Computed values

Compound	Symmetry	Method	Remark	Result
Pd5Te3	P321	r²SCAN+rVV10	-	average volume per atom 20.4 Å^3/atom
Cr2Si	Cmcm	DFT-r2SCAN	the magnetic order is undecided	highest magnetic moment on any atom 2.70 μB; volume magnetization μ_0M 0.00 T; abs((N_↑ − N_↓)/(N_↑ + N_↓)) at E_F 15 %